| compound | symmetry | case | measured | method | result |
|---|---|---|---|---|---|
| Cu₂Se₂Tl | P3̄m1 | - | Cu2Se2Tl (phase not stated): formation enthalpy = -118.61 kJ/mol (298 K, EMF) | r²SCAN+rVV10 | formation energy -0.28 eV/atom |
| ordered Li₂BaFeAlAs₂.₅P₀.₅ | Pmm2 | - | - | r²SCAN | formation energy -0.84 eV/atom |
| Bi₂FeMoO₇ | Cc | - | - | r²SCAN+rVV10 | formation energy -1.68 eV/atom |
| K₂Nb₃O₁₁Sb | C2/c | - | - | r²SCAN | compression modulus 176 GPa |
| rutile (O₂Ti) | - | - | bulk modulus = 216 GPa (rutile) | r²SCAN+U | compression modulus 235 GPa |
| ordered Mg₀.₂₅Hg₀.₇₅O | C2 | - | - | r²SCAN+rVV10 | formation energy -1.03 eV/atom |
| O₁₂Ti₂V₉ | C2 | - | - | r²SCAN+U | formation energy -2.33 eV/atom |
| Ni₄SiSr | Cmmm | - | - | r²SCAN | formation energy -0.28 eV/atom |
| B20 CoSi | - | - | formation enthalpy = -100 kJ/mol (298 K) | GGA-PBEsol | formation energy -0.73 eV/atom |
| NbWCo | Imma | - | - | r²SCAN | current spin polarization along the optimal direction 2 %; maximal altermagnetic spin-splitting energy 0.69 eV; avg. altermagnetic splitting ΔE_avg 0.116 eV; stabilization energy of the best altermagnetic state over the best non-altermagnetic state 1.1 meV per magnetic atom |
| CdPo | P6₃mc | - | CdPo (sphalerite, F-43m): density = 7.2 g/cm³ | r²SCAN | mass per unit volume 6.93 g cm⁻³; decomposition energy (negative if stable) -215 meV per atom; E_coh per atom 1.98 eV/atom; DOS(EF) 0.00 per eV per atom |
| CsVSe2 | I4122 | - | - | r²SCAN+rVV10 | mass per unit volume 3.84 g cm⁻³; decomposition energy (negative if stable) 314 meV per atom; E_coh per atom 3.70 eV/atom |
| InNTa | Pmm2 | - | - | r²SCAN | formation energy -0.85 eV/atom |
| Na2NiSc2O5 | R3m | - | - | r²SCAN | rigidity modulus 71 GPa; E-modulus 179 GPa |
| BaPd₄Sn₁₂ | Im3̄ | - | - | r²SCAN | volume per atom 25.3 Å³ per atom |
| Zr2GeO6 | C2/c | - | - | r²SCAN | formation energy -3.11 eV/atom |
| N₆P₃Ti | P6̄2c | - | - | r²SCAN+rVV10 | mass per unit volume 3.14 g cm⁻³; decomposition energy (negative if stable) 308 meV per atom; E_coh per atom 4.93 eV/atom; DOS(EF) 0.14 per eV per atom |
| BiCu₄O₃ | P1̄ | - | - | r²SCAN+rVV10 | mass per unit volume 7.74 g cm⁻³; decomposition energy (negative if stable) 209 meV per atom; E_coh per atom 3.98 eV/atom; DOS(EF) 0.13 per eV per atom |
| BCo₆ | Cmcm | - | - | r²SCAN | largest site-resolved magnetic moment 2.09 μ_B; spontaneous magnetization 1.60 T; absolute value of the spin polarization at EF 61 %; magnetic energy difference ΔE = E_other − EFM (lowest-energy other order) 44 meV per magnetic atom |
| Ag₂F₈Ra | I4̄ | - | - | r²SCAN | mass per unit volume 5.49 g cm⁻³; decomposition energy (negative if stable) -67 meV per atom; E_coh per atom 3.32 eV/atom |
| MgRu₆Si₅ | Immm | - | - | PBEsol+DMFT at 600 K with a fixed double counting, paramagnetic | charge gap of the paramagnetic DMFT solution 0.0 eV; DMFT mass enhancement 1.10; γ per formula unit (DMFT) 6.5 mJ/(mol K²); maximum DMFT instantaneous local moment √⟨m_z²⟩ 1.39 μ_B; largest persistent on-site moment along one axis in the paramagnetic DMFT solution 0.00 μ_B |
| ordered Mg₀.₅Zn₀.₅S | I4̄2d | - | - | r²SCAN | volume per atom 21.1 Å³ per atom |
| CoCuSe₂ | Cm | double counting: fixed, bands: pbesol, kelvin: 600 | - | PBEsol+DMFT at 600 K with a fixed double counting, paramagnetic | charge gap of the paramagnetic DMFT solution 0.0 eV; DMFT mass enhancement 2.79; γ per formula unit (DMFT) 29.5 mJ/(mol K²); largest persistent on-site moment along one axis in the paramagnetic DMFT solution 1.44 μ_B; maximum DMFT instantaneous local moment √⟨m_z²⟩ 1.91 μ_B |
| Al₉Fe₆Ge | P4mm | (001) facet, NM calculation | - | GGA-PBEsol | surface energy 1.47 J m-2 |
| FeNb₁₁O₁₂ | I4/mmm | double counting: fixed, bands: r2scan, kelvin: 600 | - | r²SCAN+DMFT at 600 K with a fixed double counting, paramagnetic | charge gap of the paramagnetic DMFT solution 0.0 eV; largest persistent on-site moment along one axis in the paramagnetic DMFT solution 1.97 μ_B; maximum DMFT instantaneous local moment √⟨m_z²⟩ 2.35 μ_B |
| MoO₇RhTa | P1 | NM calculation | - | r²SCAN+rVV10 | volume per atom 11.2 Å³ per atom |
| I₂OW | Pmmn | - | - | HSE06+D3 | volume per atom 26.7 Å³ per atom |
| Sn₂TiW | P3̄m1 | - | - | r²SCAN | formation energy -0.08 eV/atom |
| Sn3Sb2Se3 | Pm-3m | - | - | r²SCAN+rVV10 | magnetization M 0.00 Bohr magnetons per atom |
| Cr2IrSe5 | Pm | - | - | r²SCAN+rVV10 | mass per unit volume 7.33 g cm⁻³; decomposition energy (negative if stable) 57 meV per atom; E_coh per atom 4.19 eV/atom; DOS(EF) 0.21 per eV per atom |
| dolomite-type B₂BaO₆Sn | - | - | - | HSE | formation energy -2.48 eV/atom |
| Sc₂Si | P6̄2m | - | - | r²SCAN | largest site-resolved magnetic moment 0.58 μ_B; spontaneous magnetization 0.37 T; absolute value of the spin polarization at EF 41 %; magnetic energy difference ΔE = E_other − EFM (lowest-energy other order) 23 meV per magnetic atom |